According to rev-vdW-DF2, Ni(dmap) adsorbed on Ni-terminated δ-Ni2Si(100) (axes b < a < c) (dmap: 1-dimethylamino-2-propoxide) has an adsorbate Ni–N bond length of 2.05 Å and an adsorbate C–N bond length of 1.49 Å. According to rev-vdW-DF2, Ni(iPr-dad) adsorbed on Ni/Si-terminated NiSi(111) (iPr-dad: 1,4-diisopropyl-1,4-diazabutadiene) has an adsorbate Ni–N bond length of 2.04 Å.